| Crystal | Symmetry | Case | Theory | Remark | Result |
|---|---|---|---|---|---|
| lithium tungsten oxide (Li$_2$W$_2$O$_7$) | No. 2 | interstitial H | DD-RSH-CAM | - | trap level E$_t$ − E$_v$ (+/0) 4.38 eV; donor ionization energy (+/0) 2.50 eV; acceptor ionization energy (0/−) 6.25 eV; trap depth E$_c$ − E$_t$ (0/−) 0.63 eV |
| copper molybdenum sulfide (Cu$_2$MoS$_4$) | No. 111 | substitutional P on the S site | r2SCAN+rVV10 with HSE06 band edges | - | trap level E$_t$ − E$_v$ (+/0) 0.23 eV; donor ionization energy (+/0) 1.60 eV; acceptor ionization energy (0/−) 1.19 eV; trap depth E$_c$ − E$_t$ (0/−) 0.63 eV |
| monoclinic O$_2$Zr | - | complex of substitutional Ga on the Zr site and substitutional Si on the Zr site | HSE06 | the host may rearrange around Ga_Zr–Si_Zr(+1) | trap level E$_t$ − E$_v$ (+/0) 0.63 eV; donor ionization energy (+/0) 4.58 eV |
| AlCdSSb | No. 160 | substitutional In on the Cd site | HSE06 | further charges may be stable | trap level E$_t$ − E$_v$ (+/0) 1.02 eV; donor ionization energy (+/0) 0.02 eV |